First-principles data

CsNbTe4Tl2 (space group I-42m), (100) surface plane, film 20.5 angstroms in thickness by DFT-r2SCAN → surface energy 0.16 J/m²